DFT results

crystal  space group  system  theory  result
In2Al5P7  I-4m2  on the lattice of In2Al5As7  r2SCAN  ⟨dNN⟩ 2.489 Å; avg. NN distance at the P site (4 neighbors) 2.512 Å
V3C2Si  P63/mmc  on the lattice of Ti3C2Si  r2SCAN  ⟨dNN⟩ 2.194 Å; V-site bond distance averaged over the first neighbor shell 2.119 Å
palladium dioxide (PdO2)  R-3m  on the lattice of NiO2  HSE06+D3  ⟨dNN⟩ 1.944 Å; avg. NN distance at the Pd site (6 neighbors) 1.944 Å
Sr4N2HI  R-3m  on the lattice of Ba4N2HI  r2SCAN  ⟨dNN⟩ 2.907 Å; Sr-site bond distance averaged over the first neighbor shell 2.883 Å
Cd2Zn2STe3  Pm  on the lattice of Hg2Zn2STe3  r2SCAN  ⟨dNN⟩ 2.592 Å; avg. NN distance at the Cd site (4 neighbors) 2.752 Å
aluminium niobate (AlNbO4)  P21/c  on the lattice of ScNbO4  r2SCAN  ⟨dNN⟩ 2.008 Å; avg. NN distance at the Al site (6 neighbors) 2.051 Å
Cu5Ge  Cmmm  on the lattice of Cu5Si  r2SCAN  ⟨dNN⟩ 2.505 Å; avg. NN distance at the Ge site (12 neighbors) 2.544 Å
scandium palladium gallium silicide (Sc3Pd2Ga3Si)  P-62m  on the lattice of Sc3Pd2Al3Si  PBEsol  ⟨dNN⟩ 2.665 Å; avg. NN distance at the Ga site (4 neighbors) 2.613 Å